Simulation summary

| Formula | Symmetry | System | experimental value | Functional | Result |
|---|---|---|---|---|---|
| Cu5In | R32, no. 155 | - | - | r2SCAN+SOC | formation energy 0.03 eV per atom |
| 1T-SiTe2 | P-3m1 | - | - | DFT (LDA) | volume 26.0 Å³ per atom |
| MgIn2GeN4 | I-42m | - | - | PET-OMAD-S (machine-learned potential) | volume 13.6 Å³ per atom |
| BaCN2 | C2/m | - | BaCN2 (orthorhombic, Pn21a or Pnma): density 3.11 g/cm³ (single crystal, X-ray density, X-ray diffraction) | DFT-PBEsol | lattice constant a 7.366 Å; lattice constant b 4.253 Å; lattice constant c 5.645 Å; density 3.702 g/cm³; mean distance to the nearest neighbour 1.624 Å; mean distance from Ba to its 6 nearest neighbours 2.778 Å |
| ZrCuGe2 | P4/nmm | - | - | hybrid DFT (HSE06) | density of states within about 0.2 eV of the Fermi level 0.339 states/eV per atom |
| CaMg2P2 | P-3m1, no. 164 | -3.6% [0001] uniaxial strain, lateral dimensions fixed | - | hybrid DFT (HSE06) | calculated smallest direct gap 3.198 eV |
| MgSn2HgS4 | P2/m, no. 10 | - | - | DFT-PBEsol | density 5.733 g/cm³; mean distance to the nearest neighbour 2.716 Å; lattice constant a 6.721 Å; lattice constant b 3.917 Å; lattice constant c 6.929 Å; β of the conventional cell 110.3 ° |
| Nb3Ti4Mo | P4/mmm, no. 123 | - | - | DFT (r2SCAN) | calculated band gap 0.00 eV |
| RbLi2AsBr6 | R-3 | - | - | PBE0 | calculated band gap 4.62 eV |
| Ru2AlCu | R-3m, no. 166 | in the Ru2NiCu lattice | - | HISS | mean Fermi velocity 5.157 10⁵ m/s |
| Al2AsSbO8 | Cmmm, no. 65 | - | - | hybrid DFT (HSE06) | density 5.510 g/cm³; mean distance to the nearest neighbour 1.859 Å; lattice constant a 6.140 Å; lattice constant b 6.383 Å; lattice constant c 5.824 Å; mean distance from the As site to its 6 nearest neighbours 1.836 Å |
| PtNiCuAl3 | P4mm | - | - | DFT (r2SCAN) | lattice constant a 2.980 Å; lattice constant c 8.805 Å; density 8.457 g/cm³; mean distance to the nearest neighbour 2.545 Å |